Relaxed structures from a DFT study of the reaction SiH3CH3(g) + H* → SiH2CH3* + H2(g) (exchange with a surface group; the two bonds swap partners) at a surface Si atom on H-covered Si(111)

They can include metastable forms and reference structures, such as a clean host or a free molecule. Learned potentials proposed many of the starting structures, and made any amorphous part.

A slab (CH24Si73), relaxed in r2SCAN+rVV10 with the first 27 atoms held:
98
Lattice="11.5311 0 0 -5.7655 9.9862 0 0 0 30" pbc="T T F"
H 0 0 6
H 3.844 0 6
H 7.687 0 6
H -1.922 3.329 6
H 1.922 3.329 6
H 5.765 3.329 6
H -3.844 6.657 6
H 0 6.657 6
H 3.844 6.657 6
Si 0 0 7.49
Si 3.844 0 7.49
Si 7.687 0 7.49
Si -1.922 3.329 7.49
Si 1.922 3.329 7.49
Si 5.765 3.329 7.49
Si -3.844 6.657 7.49
Si 0 6.657 7.49
Si 3.844 6.657 7.49
Si 0 2.219 8.275
Si 3.844 2.219 8.275
Si 7.687 2.219 8.275
Si -1.922 5.548 8.275
Si 1.922 5.548 8.275
Si 5.766 5.548 8.275
Si -3.844 8.877 8.275
Si 0 8.877 8.275
Si 3.844 8.877 8.275
Si 0.001 2.219 10.624
Si 3.844 2.219 10.624
Si 7.688 2.218 10.624
Si -1.921 5.547 10.624
Si 1.922 5.547 10.624
Si 5.765 5.547 10.624
Si -3.844 8.877 10.624
Si 0.001 8.876 10.624
Si 3.844 8.876 10.624
Si 1.923 1.11 11.411
Si 5.767 1.109 11.41
Si 9.61 1.108 11.41
Si 0.002 4.437 11.411
Si 3.844 4.437 11.412
Si 7.688 4.437 11.409
Si -1.921 7.766 11.407
Si 1.923 7.766 11.41
Si 5.767 7.766 11.409
Si 1.923 1.11 13.765
Si 5.767 1.108 13.763
Si 9.611 1.108 13.762
Si 0.003 4.436 13.765
Si 3.844 4.436 13.766
Si 7.689 4.437 13.761
Si -1.921 7.765 13.759
Si 1.924 7.766 13.762
Si 5.767 7.765 13.761
Si -1.92 3.327 14.548
Si 5.768 3.327 14.548
Si -3.841 6.656 14.547
Si 0.001 6.656 14.545
Si 3.846 6.656 14.548
Si -5.764 9.983 14.548
Si -1.92 9.983 14.545
Si 1.924 9.984 14.549
Si 1.924 3.327 14.561
Si -1.92 3.326 16.898
Si 1.923 3.325 16.918
Si 5.769 3.327 16.899
Si -3.839 6.656 16.899
Si 0 6.656 16.895
Si 3.847 6.656 16.9
Si -5.763 9.983 16.898
Si -1.92 9.981 16.895
Si 1.924 9.984 16.901
Si -0.003 2.213 17.666
Si 3.852 2.211 17.661
Si 7.691 2.217 17.663
Si -1.918 5.544 17.663
Si 5.771 5.546 17.66
Si 1.922 5.552 17.661
Si -3.841 8.875 17.662
Si 0.002 8.873 17.661
Si 3.847 8.874 17.663
H -0.023 2.201 19.16
H 3.871 2.19 19.155
H 7.69 2.219 19.159
H -1.917 5.546 19.158
H 5.777 5.55 19.156
H 1.912 5.579 19.155
H -3.839 8.875 19.158
H 0 8.871 19.156
H 3.849 8.873 19.159
H 3.782 4.405 20.447
H 2.038 1.991 21.128
H 0.816 4.063 21.121
C 3.552 4.282 21.506
Si 1.956 3.341 21.744
H 4.387 3.756 21.972
H 3.487 5.276 21.953
H 1.661 3.173 23.19

A slab (CH24Si73), relaxed in r2SCAN+rVV10 with the first 27 atoms held:
98
Lattice="11.5311 0 0 -5.7655 9.9862 0 0 0 30" pbc="T T F"
H 0 0 6
H 3.844 0 6
H 7.687 0 6
H -1.922 3.329 6
H 1.922 3.329 6
H 5.765 3.329 6
H -3.844 6.657 6
H 0 6.657 6
H 3.844 6.657 6
Si 0 0 7.49
Si 3.844 0 7.49
Si 7.687 0 7.49
Si -1.922 3.329 7.49
Si 1.922 3.329 7.49
Si 5.765 3.329 7.49
Si -3.844 6.657 7.49
Si 0 6.657 7.49
Si 3.844 6.657 7.49
Si 0 2.219 8.275
Si 3.844 2.219 8.275
Si 7.687 2.219 8.275
Si -1.922 5.548 8.275
Si 1.922 5.548 8.275
Si 5.766 5.548 8.275
Si -3.844 8.877 8.275
Si 0 8.877 8.275
Si 3.844 8.877 8.275
Si 0 2.219 10.625
Si 3.844 2.219 10.624
Si 7.688 2.219 10.624
Si -1.921 5.547 10.625
Si 1.922 5.547 10.624
Si 5.765 5.547 10.625
Si -3.843 8.877 10.624
Si 0 8.876 10.624
Si 3.844 8.876 10.624
Si 1.923 1.11 11.412
Si 5.766 1.109 11.41
Si 9.61 1.109 11.41
Si 0.002 4.437 11.412
Si 3.843 4.437 11.412
Si 7.688 4.438 11.409
Si -1.921 7.766 11.409
Si 1.922 7.766 11.41
Si 5.767 7.767 11.408
Si 1.923 1.11 13.766
Si 5.767 1.108 13.763
Si 9.61 1.108 13.763
Si 0.004 4.436 13.766
Si 3.843 4.436 13.765
Si 7.688 4.438 13.761
Si -1.921 7.766 13.762
Si 1.922 7.766 13.763
Si 5.767 7.768 13.759
Si 0.002 -0.001 14.549
Si -1.921 3.328 14.546
Si 5.768 3.328 14.547
Si -3.843 6.657 14.546
Si 0.001 6.656 14.55
Si 3.847 6.657 14.544
Si -1.92 9.984 14.548
Si 1.924 3.327 14.562
Si 1.923 9.985 14.55
Si 0.002 0 16.901
Si -1.922 3.327 16.897
Si 1.925 3.324 16.92
Si 5.769 3.327 16.898
Si -3.845 6.658 16.897
Si 0 6.655 16.902
Si 3.85 6.659 16.893
Si -1.919 9.983 16.9
Si 1.924 9.984 16.903
Si -0.004 2.217 17.669
Si 3.854 2.213 17.667
Si 7.689 2.218 17.662
Si -1.925 5.546 17.658
Si 5.767 5.545 17.662
Si 1.93 5.552 17.657
Si -3.841 8.876 17.663
Si 0.002 8.873 17.665
Si 3.847 8.874 17.663
H -0.029 2.209 19.163
H 3.878 2.201 19.161
H 7.691 2.222 19.158
H -1.939 5.544 19.154
H 5.765 5.546 19.158
H 1.949 5.583 19.151
H -3.84 8.874 19.159
H 0.001 8.871 19.161
H 3.847 8.869 19.159
H 1.956 3.135 20.619
H 0.032 5.526 20.725
H -0.701 4.204 21.636
C 0.111 4.934 21.638
Si 1.771 4.084 21.747
H 2.88 5.072 21.701
H -0.039 5.603 22.487
H 1.883 3.319 23.016

A slab (CH24Si73), relaxed in r2SCAN+rVV10 with the first 27 atoms held:
98
Lattice="11.5311 0 0 -5.7655 9.9862 0 0 0 30" pbc="T T F"
H 0 0 6
H 3.844 0 6
H 7.687 0 6
H -1.922 3.329 6
H 1.922 3.329 6
H 5.765 3.329 6
H -3.844 6.657 6
H 0 6.657 6
H 3.844 6.657 6
Si 0 0 7.49
Si 3.844 0 7.49
Si 7.687 0 7.49
Si -1.922 3.329 7.49
Si 1.922 3.329 7.49
Si 5.765 3.329 7.49
Si -3.844 6.657 7.49
Si 0 6.657 7.49
Si 3.844 6.657 7.49
Si 0 2.219 8.275
Si 3.844 2.219 8.275
Si 7.687 2.219 8.275
Si -1.922 5.548 8.275
Si 1.922 5.548 8.275
Si 5.766 5.548 8.275
Si -3.844 8.877 8.275
Si 0 8.877 8.275
Si 3.844 8.877 8.275
Si 0 2.221 10.624
Si 3.845 2.22 10.624
Si 7.688 2.22 10.624
Si -1.922 5.548 10.624
Si 1.922 5.549 10.625
Si 5.766 5.548 10.624
Si -3.842 8.875 10.624
Si 0.001 8.877 10.625
Si 3.843 8.876 10.625
Si 1.922 1.109 11.405
Si 5.767 1.11 11.409
Si 9.61 1.11 11.409
Si 0 4.441 11.412
Si 3.845 4.439 11.409
Si 7.688 4.439 11.41
Si -1.919 7.766 11.412
Si 1.922 7.767 11.414
Si 5.766 7.767 11.409
Si 1.922 1.109 13.755
Si 5.768 1.11 13.762
Si 9.61 1.11 13.762
Si 0.001 4.442 13.766
Si 3.846 4.44 13.762
Si 7.689 4.438 13.762
Si -1.917 7.765 13.766
Si 1.921 7.766 13.768
Si 5.766 7.767 13.762
Si 0.003 0.001 14.545
Si 3.844 0.001 14.541
Si -1.92 3.328 14.548
Si 1.924 3.326 14.54
Si 5.767 3.329 14.549
Si -3.842 6.658 14.548
Si 7.69 0 14.551
Si 0.003 6.658 14.568
Si 3.846 6.658 14.551
Si 0.003 0.002 16.896
Si 3.843 0.001 16.89
Si 7.69 0.001 16.904
Si -1.92 3.329 16.899
Si 1.925 3.324 16.887
Si 5.768 3.329 16.901
Si -3.842 6.658 16.899
Si 0.003 6.657 16.929
Si 3.847 6.659 16.904
Si 0.004 2.221 17.66
Si 3.845 2.218 17.657
Si 7.69 2.22 17.663
Si -1.926 5.544 17.669
Si 1.933 5.536 17.662
Si 5.769 5.548 17.664
Si -3.841 8.878 17.657
Si -0.003 8.887 17.665
Si 3.85 8.879 17.664
H 0.011 2.229 19.156
H 3.839 2.216 19.153
H 7.69 2.221 19.159
H -1.952 5.531 19.163
H 1.963 5.484 19.155
H 5.77 5.547 19.16
H -3.838 8.881 19.153
H -0.026 8.93 19.159
H 3.867 8.889 19.158
H -0.065 6.55 20.599
H 2.031 7.732 20.63
Si 1.037 7.023 21.476
H 1.7 5.832 22.066
H -0.092 9.035 22.37
C 0.382 8.155 22.808
H -0.36 7.645 23.425
H 1.187 8.496 23.461

A slab (CH22Si73), relaxed in r2SCAN+rVV10 with the first 27 atoms held:
96
Lattice="11.5311 0 0 -5.7655 9.9862 0 0 0 30" pbc="T T F"
H 0 0 6
H 3.844 0 6
H 7.687 0 6
H -1.922 3.329 6
H 1.922 3.329 6
H 5.765 3.329 6
H -3.844 6.657 6
H 0 6.657 6
H 3.844 6.657 6
Si 0 0 7.49
Si 3.844 0 7.49
Si 7.687 0 7.49
Si -1.922 3.329 7.49
Si 1.922 3.329 7.49
Si 5.765 3.329 7.49
Si -3.844 6.657 7.49
Si 0 6.657 7.49
Si 3.844 6.657 7.49
Si 0 2.219 8.275
Si 3.844 2.219 8.275
Si 7.687 2.219 8.275
Si -1.922 5.548 8.275
Si 1.922 5.548 8.275
Si 5.766 5.548 8.275
Si -3.844 8.877 8.275
Si 0 8.877 8.275
Si 3.844 8.877 8.275
Si 0 2.22 10.625
Si 3.845 2.22 10.624
Si 7.687 2.219 10.623
Si -1.921 5.547 10.625
Si 1.922 5.548 10.625
Si 5.765 5.547 10.624
Si -3.842 8.877 10.624
Si 0.001 8.877 10.624
Si 3.842 8.877 10.624
Si 1.924 1.11 11.409
Si 5.766 1.109 11.411
Si 9.609 1.109 11.409
Si 0.001 4.438 11.413
Si 3.844 4.438 11.411
Si 7.688 4.437 11.41
Si -1.92 7.766 11.41
Si 1.921 7.766 11.412
Si 5.766 7.768 11.405
Si 1.925 1.111 13.762
Si 5.767 1.11 13.764
Si 9.609 1.109 13.762
Si 0.003 4.438 13.767
Si 3.844 4.439 13.765
Si 7.688 4.436 13.762
Si -1.918 7.764 13.763
Si 1.922 7.765 13.766
Si 5.766 7.768 13.756
Si 0.004 0 14.541
Si -1.92 3.327 14.548
Si -3.844 6.658 14.539
Si 3.848 6.659 14.547
Si -1.919 9.984 14.547
Si 1.925 3.328 14.555
Si 5.766 3.328 14.552
Si 0.002 6.655 14.56
Si 1.923 9.985 14.551
Si 1.926 3.336 16.909
Si 5.765 3.328 16.906
Si 9.609 3.326 16.9
Si 0.007 6.652 16.917
Si 3.838 6.655 16.897
Si 7.682 6.659 16.887
Si -5.763 9.985 16.89
Si -1.92 9.984 16.897
Si 1.924 9.984 16.904
Si 0.004 2.216 17.657
Si 3.845 2.214 17.666
Si 7.689 2.218 17.665
Si -1.931 5.548 17.653
Si 1.928 5.548 17.704
Si 5.764 5.55 17.661
Si -3.842 8.875 17.656
Si 0.001 8.875 17.667
Si 3.85 8.876 17.659
H -1.973 5.544 19.147
H -0.001 2.2 19.154
H 3.853 2.194 19.161
H 7.693 2.219 19.161
H 5.776 5.559 19.157
H -3.845 8.871 19.152
H -0.001 8.882 19.165
H 3.866 8.896 19.153
Si 2.103 5.581 20.048
H 3.13 4.569 20.419
H 2.637 6.915 20.438
H 0.059 4.298 20.659
H -0.227 6.037 20.755
C 0.5 5.25 20.956
H 0.683 5.222 22.033
